First-principles data

formula	symmetry	case	functional	surface energy [J m⁻²]
normal spinel magnesium indium oxide	-	(100) slab	r2SCAN meta-GGA	1.2
ZnTiNb2O8	P-4m2	(100) surface	r2SCAN meta-GGA	0.8
In2 O7 V2	Fd-3m, cubic	(331) slab	r2SCAN meta-GGA	0.9
Ca2 Cu2 Ga1	Immm, orthorhombic	(211) slab	DFT (PBEsol)	0.9